DFT (LDA) gives a neutral Cs vacancy in Cs2TaBr6 [Fm-3m] (36-atom cell) a density of states within about 0.4 eV of the Fermi level of 0.779 states/eV per atom.